Computed values

1. tetragonal La2CuZn [#123]: r²SCAN Drude plasma frequency 4.28 eV, √⟨v_F²⟩ 3.97 ×10⁵ m/s, bulk resistivity × electron mean free path 12.9 ×10⁻¹⁶ Ω m², ħω_p,min 4.23 eV, max. plasma freq. 4.39 eV, best-axis ρλ 12.1 ×10⁻¹⁶ Ω m²
2. orthorhombic Ta3RuPt2 [#51]: r²SCAN Drude plasma frequency 4.58 eV, √⟨v_F²⟩ 3.86 ×10⁵ m/s, bulk resistivity × electron mean free path 9.81 ×10⁻¹⁶ Ω m², ħω_p,min 3.52 eV, max. plasma freq. 5.50 eV, best-axis ρλ 6.71 ×10⁻¹⁶ Ω m²
3. tetragonal Hf2FeCo2IrAl2 [#115]: r²SCAN Drude plasma frequency 3.53 eV, √⟨v_F²⟩ 5.23 ×10⁵ m/s, bulk resistivity × electron mean free path 22.7 ×10⁻¹⁶ Ω m², ħω_p,min 3.27 eV, max. plasma freq. 4.01 eV, best-axis ρλ 18.4 ×10⁻¹⁶ Ω m²
4. Ba4Ag2O [P21/m]: r²SCAN Drude plasma frequency 1.49 eV, √⟨v_F²⟩ 2.65 ×10⁵ m/s, bulk resistivity × electron mean free path 63.7 ×10⁻¹⁶ Ω m², ħω_p,min 1.39 eV, max. plasma freq. 1.61 eV, best-axis ρλ 53.6 ×10⁻¹⁶ Ω m²